DFT results

Formula	Space group	Case	Functional	Density of states within about 0.4 eV of the Fermi energy [states/eV per atom]
Zr4Co7Ge6	Im-3m	Ir atom occupying a Co lattice site (IrCo) (6-fold site), 1/14 substitution	r²SCAN+SOC	0.503